Calculated properties

With HSE12s, we obtain for MnNiCu2 in I4/mmm a density of electronic states g(E) within roughly 0.2 eV on either side of the Fermi level of 0.186 states/eV per atom, a spin polarization P close to the Fermi level of 8.10 % and a highest spin moment of any atom of 4.186 Bohr magnetons.
With r²SCAN, we obtain for Mg substituting for Ir in A15 Ti3Ir in Pm-3n (25% Mg) a density of electronic states g(E) within roughly 0.4 eV on either side of the Fermi level of 1.309 states/eV per atom.
Calculations on a Si atom occupying a Ga lattice site (SiGa) in Ca3Ir2Ga in R-3c (1 in 4) with r²SCAN yield a lattice parameter a of 8.420 angstrom, a length of lattice vector c of 14.40 angstrom, a mean dopant–neighbour distance over the 2 closest atoms of 2.239 angstrom and a volumetric strain based on volume per atom of -0.218 %.
Calculations on a Fe atom occupying a Ta lattice site (FeTa) (site 2 of 2) in TaSe3 in P21/m (1 in 8) with HSE (remark: doubtful: it includes the strain energy of another functional's geometry) yield a substitution energy E_sub of 3.19 eV.
Calculations on K2OsO2F4 in C2/m with r²SCAN (remark: doubtful: two programs disagree under PBEsol) yield an atomic volume of 14.7 Å³/atom.
With GGA-PBEsol, we obtain for the (11-20) surface plane of hexagonal Gd2O3 in P-3m1 (7.4 Å film) an avg. NN distance r_NN of 2.187 angstrom, a geometric slab thickness excluding atomic radii of 5.746 angstrom and a shortest interatomic distance of 2.113 angstrom.
With vdW-DF2, we obtain for the (0 1 0) surface plane of Y6Au5Sn in Cmmm (15.2 Å film) (remark: doubtful: it includes the strain energy of another functional's geometry) a γ_surf of 0.80 J/m2.
With r²SCAN, we obtain for HfPtSi in P21/m a density of electronic states g(E) within roughly 0.4 eV on either side of the Fermi level of 0.249 states/eV per atom.
With HSEsol, we obtain for a neutral Pd-on-Al antisite defect (PdAl) in Ta2PdAl3 in P63/mmc (36-atom cell) a density of electronic states g(E) within roughly 0.4 eV on either side of the Fermi level of 0.359 states/eV per atom.
Calculations on a Cr atom occupying a Nb lattice site (CrNb) in ordered Ta0.5Nb0.5Mo3 in P4/mmm (1 in 4) with GGA-PBEsol yield a density of electronic states g(E) within roughly 0.4 eV on either side of the Fermi level of 0.522 states/eV per atom.
With GGA-PBEsol, we obtain for MgCdZnTe3 in Cm (remark: without LO-TO splitting) a highest Γ-point phonon frequency of 254 1/cm.
With GGA-PBEsol, we obtain for the (11-20) surface plane of RbAlPH in P63mc (4.0 Å film) a γ_surf of 0.45 J/m2.
With TPSS, we obtain for Rb2CuAuBr6 in I4/mmm a computed bandgap of 0.75 eV.
With HSE, we obtain for the (1 0 0) surface plane of Zr2NbSi2 in P4/mbm (10.3 Å film) a computed bandgap of 0.00 eV.
With GGA-PBEsol, we obtain for a (100) film of VRhAs (about 12 Å thick, with Bi for the outermost As) a density of electronic states g(E) within roughly 0.2 eV on either side of the Fermi level of 0.705 states/eV per atom, a spin polarization P close to the Fermi level of 12.67 % and a highest spin moment of any atom of 0.948 Bohr magnetons.
With MACE-MPA-0 (machine-learned potential), we obtain for Hf2ZrTiO2 in C2/m a transverse acoustic velocity v_T in polycrystalline form of 2.682 km/s and an elastic-constant Debye temperature T_D of 363.3 K.